Calculated properties

Calculations on CaAg(SO4)2 (space group P-1) with r²SCAN yield a closest S–O contact distance of 1.46 angstrom, a closest Ag–O contact distance of 2.14 angstrom and a closest Ca–O contact distance of 2.36 angstrom.

With r²SCAN, we obtain for Sr6MgZn5 (space group Cmmm) a closest Sr–Zn contact distance of 3.33 angstrom and a closest Sr–Mg contact distance of 3.47 angstrom.

Calculations on K4OSe (space group P21/c) with r2SCAN+rVV10 yield a closest K–O contact distance of 2.49 angstrom and a closest K–Se contact distance of 3.12 angstrom.

Calculations on Co2PdPt3 (space group P4/mmm) with r²SCAN yield a closest Co–Pt contact distance of 2.61 angstrom and a minimum Pd–Pd interatomic distance of 2.70 angstrom.

Calculations on SrCaCuGe3 (space group Fmmm) with r²SCAN yield a closest Cu–Ge contact distance of 2.32 angstrom, a closest Ca–Ge contact distance of 3.26 angstrom and a closest Sr–Ge contact distance of 3.32 angstrom.

With r²SCAN, we obtain for CaLa3Ir (space group P21) a closest La–Ir contact distance of 2.76 angstrom and a closest Ca–Ir contact distance of 3.06 angstrom.

With r²SCAN, we obtain for LaCuF6 (space group R-3) a closest Cu–F contact distance of 1.88 angstrom and a closest La–F contact distance of 2.36 angstrom.

With r²SCAN, we obtain for Sc3IrSi3 (space group C2/m) a closest Ir–Si contact distance of 2.35 angstrom, a minimum Si–Si interatomic distance of 2.41 angstrom and a closest Sc–Si contact distance of 2.74 angstrom.

With r2SCAN+rVV10, we obtain for C5H4ClN2O2Rh (space group P2_1/c) a closest N–H contact distance of 1.02 angstrom, a closest C–H contact distance of 1.08 angstrom, a closest C–O contact distance of 1.14 angstrom, a closest C–N contact distance of 1.34 angstrom, a closest Rh–C contact distance of 1.83 angstrom and a closest Rh–Cl contact distance of 2.39 angstrom.

Calculations on phase Egg (AlSiO3(OH)) with r²SCAN yield a closest H–O contact distance of 1.00 angstrom, a closest Si–O contact distance of 1.72 angstrom and a closest Al–O contact distance of 1.87 angstrom.

With r²SCAN, we obtain for Pt6ZnBi (space group P4/mmm) a minimum Pt–Pt interatomic distance of 2.74 angstrom, a closest Pt–Zn contact distance of 2.74 angstrom and a closest Pt–Bi contact distance of 2.83 angstrom.

Calculations on CsKHgO2 (space group I4mm) with r²SCAN yield a closest Hg–O contact distance of 1.97 angstrom, a closest K–O contact distance of 2.79 angstrom and a closest Cs–O contact distance of 2.80 angstrom.

With r2SCAN+rVV10, we obtain for C22H24CuN4O4 (space group P-1) a closest N–H contact distance of 1.03 angstrom, a closest H–C contact distance of 1.08 angstrom, a closest C–O contact distance of 1.25 angstrom, a closest N–C contact distance of 1.32 angstrom and a closest N–Cu contact distance of 1.95 angstrom.

Calculations on LiBaCeO3 (space group Cmcm) with r2SCAN+U yield a closest Li–O contact distance of 1.89 angstrom, a closest Ce–O contact distance of 2.40 angstrom and a closest Ba–O contact distance of 2.77 angstrom.

Calculations on AlCr3O6 (space group P-3m1) with r2SCAN+U yield a closest Al–O contact distance of 1.79 angstrom and a closest Cr–O contact distance of 1.89 angstrom.

Calculations on Hf2ZrAl2 (space group P4/mbm) with r²SCAN yield a minimum Al–Al interatomic distance of 2.59 angstrom, a closest Hf–Al contact distance of 2.78 angstrom and a closest Zr–Al contact distance of 3.05 angstrom.

Calculations on Y3AuAl3Sn2 (space group P-62m) with r²SCAN yield a closest Au–Al contact distance of 2.73 angstrom, a closest Al–Sn contact distance of 2.92 angstrom and a closest Y–Au contact distance of 2.93 angstrom.

Calculations on Tl4HgCl4 (space group I4/m) with r2SCAN+rVV10 yield a closest Tl–Cl contact distance of 2.97 angstrom and a closest Tl–Hg contact distance of 3.27 angstrom.

Calculations on Cs4Bi2CuCl12 (space group C2/m) with r2SCAN+U+rVV10 yield a closest Cu–Cl contact distance of 2.32 angstrom, a closest Bi–Cl contact distance of 2.55 angstrom and a closest Cs–Cl contact distance of 3.64 angstrom.

With r²SCAN, we obtain for Mg5ZrAg4 (space group P4/mmm) a closest Mg–Ag contact distance of 2.85 angstrom and a closest Mg–Zr contact distance of 3.20 angstrom.

With r²SCAN, we obtain for Rh5CuZn6 (space group Immm) a closest Rh–Zn contact distance of 2.53 angstrom and a closest Cu–Zn contact distance of 2.59 angstrom.

With r²SCAN, we obtain for Ac2CdOsO8 (space group P-1) a closest Os–O contact distance of 1.84 angstrom, a closest Cd–O contact distance of 2.05 angstrom and a closest Ac–O contact distance of 2.49 angstrom.

Calculations on C2H6K3O8P (space group P-1) with r2SCAN+rVV10 yield a closest H–O contact distance of 0.97 angstrom, a closest H–C contact distance of 1.09 angstrom, a closest C–O contact distance of 1.26 angstrom, a closest P–O contact distance of 1.51 angstrom and a closest K–O contact distance of 2.68 angstrom.

Calculations on MnZn8 (space group I4/mmm) with r²SCAN yield a minimum Zn–Zn interatomic distance of 2.68 angstrom and a closest Mn–Zn contact distance of 2.71 angstrom.